{"compound": "amorphous InGaO_x (In/Ga = 1/5)", "system": "O atom (neighbours Ga at 1.86 Å (which has 4 O), Ga at 1.88 Å (5 O), Ga at 2.20 Å (5 O)), quenched sample no. 8, free of defects, convolved with a 1 eV broadening function, energies calibrated on the observed peak of ZnO", "method": "r2SCAN with a full core hole", "remark": "such values missed their lab check; a learned potential made the glass", "onset of the O K-edge absorption (where the cross-section reaches 0.25 Mb) [eV]": 532.64, "centroid of the O K-edge absorption (over 528 to 548 eV) [eV]": 538.65, "peak energy of the O K-edge absorption (1st of 3 peaks) [eV]": 534.5, "peak energy of the O K-edge absorption (2nd of 3 peaks) [eV]": 539.3, "peak energy of the O K-edge absorption (3rd of 3 peaks) [eV]": 544.8}
{"compound": "P-substituted Si3Ge (P-4m2 host, 0.521% P occupancy of the Si sites, 1.9×10²⁰ dopants per cm³)", "system": "ordered alloy, neutral dopants repeated periodically, site with 4 Si neighbors, r2SCAN lattice constants of the undoped host, site symmetry -42m, SOC neglected", "method": "LAK on r2SCAN geometries", "remark": "not checked against measurements; another form is close in energy, and other methods may prefer it", "number of free electrons per dopant": 1}
{"compound": "monoclinic ZrO2", "space_group": "P21/c", "system": "Sb on Zr's site, net spin 0 μB at charge +1 and 1 μB at charge 0", "method": "DD-r2SCAN + one-dimensional multiphonon theory with HSE06 coupling", "remark": "one charge is never the lowest (negative U); from an extrapolated curve; near or past the s-wave limit, so it only shows fast capture; such values missed their lab check badly, and real capture can be far faster", "direct multiphonon capture cross-section at 300 K (electron capture at charge +1) [cm²]": 8.5e-14}
{"compound": "reaction Ru(chd)(CO)3* → Ru(CO)3* + chd* on Al-terminated RuAl(100) precovered with 14.9 Al per nm²", "system": "1.61 nm² cell, chd: 1,3-cyclohexadiene", "method": "optB88-vdW//rev-vdW-DF2", "remark": "the same calculation in rev-vdW-DF2 missed its lab check on clean surfaces' barriers; the layer is metastable; the clean surface's value is doubtful; DFT didn't follow the whole path; it binds differently on the clean surface", "energy of the transition state less that on the clean surface, both relative to the gas [eV]": -0.26}
{"compound": "a Ga vacancy near the interface of Si3N4 on the polar faces of Al0.25Ga0.75N", "system": "0.7 Å into the Al0.25Ga0.75N from interface 1, the metal face, (0001), of Al0.25Ga0.75N against Si3N4, at a site bonded to 4 N", "method": "HSE06", "remark": "one site in one model", "net spin moment (charge state +4) [μB]": 1, "shortest distance across the vacancy, N-N (charge state +4) [Å]": 1.28, "largest Hirshfeld spin of one atom, on N (charge state +4) [μB]": 0.75}
{"compound": "single Al adatom on the Al_0.75Ni_0.25 surface alloy on Al(111) (alloyed in the top layer only)", "method": "PBEsol", "remark": "not checked against measurements; a lower route may have been missed; the adatom is metastable, as it's lower once it enters or rearranges the surface; it may sink or react before it hops; the adatom is partly embedded, or the surface buckles under it; the clean slab's structure differs between functionals; the added element's arrangement is assumed", "hopping diffusion barrier in the easiest direction [eV]": 1.453}
{"compound": "BeSe", "space_group": "F-43m, no. 216", "system": "(111)[11-2] shear loading, all other σ_ij = 0", "method": "HSE06 on r2SCAN geometries", "remark": "the same calculation in r2SCAN missed its lab check; another distortion may set in much earlier", "ideal shear strength (estimated at r2SCAN's peak strain) [GPa]": 9.75}
{"compound": "OH⁻-induced Ge–Ge cleavage of GeH2(GeH3)-GeH3 in water (cluster model for Ge)", "system": "no further explicit solvent waters, etchant at 1 M, associative pathway", "method": "r2SCAN-D4/SMD//B3LYP-D4", "remark": "this method missed its lab check; with so few waters the separated reactants lie too high, so the etchant seems too reactive", "Gibbs energy of the product complex relative to the separated reactants (25 °C) [kJ/mol]": 23.7}
{"compound": "bare Si(001) slab with the (2×1) reconstruction", "system": "band of the antisymmetric deformation of GeH3 bonded to Ge (2 modes per cell) at the reacting site after the step GeH4(g) → GeH3* + H* (at neighbouring atoms of two dimers in one row (bare Si and bare Ge)), in-plane cell area of 2.4 nm²", "method": "PBEsol", "remark": "not checked against measurements; the product may have lower forms", "infrared intensity (per cell, field normal to the surface) [km/mol]": 0.3}
{"compound": "GaP", "system": "Nb(Ga)", "method": "DD-RSH-CAM", "distance from the Nb atom to its nearest neighbour, P (charge -1) [Å]": 2.42, "displacement of the Nb atom from the lattice site (charge -1) [Å]": 0.11}
{"compound": "gaseous Pt(CO)3(NMe3)", "system": "name: tricarbonyl(trimethylamine)platinum", "method": "ωB97M-V//ωB97X-D3(BJ)", "Pt 5d share of the orbital emptied by vertical ionization [%]": 42, "N 2p share of the orbital emptied by vertical ionization [%]": 27, "C 2p share of the orbital emptied by vertical ionization [%]": 8, "H 1s share of the orbital emptied by vertical ionization [%]": 7, "O 2p share of the orbital emptied by vertical ionization [%]": 4, "root-mean-square radius of the orbital emptied by vertical ionization [Å]": 2.0}
{"compound": "a shorted capacitor of wurtzite Al0.67Sc0.33N (0001) between Pt(111) electrodes", "system": "8 cation planes thick, ordered alloy with zigzag chains of the rarer cation, fcc Pt strained to fit the film, single domain, with In in place of all the outermost cations at its top interface, polarized away from the top interface", "method": "RPBE on r2SCAN+rVV10 geometries", "remark": "the same calculation in HSE06 missed its lab check; an interface reacted", "electron barrier (interface that the polarization points away from) [eV]": 2.23, "electron barrier (interface that the polarization points toward) [eV]": 1.81, "hole barrier (interface that the polarization points away from) [eV]": 0.60, "hole barrier (interface that the polarization points toward) [eV]": 1.01}